1. NbCu2 (space group P6/mmm): WC E_f 0.0 eV atom⁻¹
2. ordered MgS0.8Se0.2 (space group I4/mmm): PBEsol E_f -1.4 eV atom⁻¹
3. LaPd4Cu (space group Cmmm): HSE06 mean atomic volume 18 Å3/atom
4. TaVWRu (space group P4mm): MACE-MPA-0 (machine-learned potential) GH 97.51 GPa, Young's modulus (Voigt–Reuss–Hill average) 260.5 GPa, elastic tensor component C11 425.9 GPa, elastic tensor component C12 193.1 GPa, elastic tensor component C13 179.2 GPa, elastic tensor component C33 423.7 GPa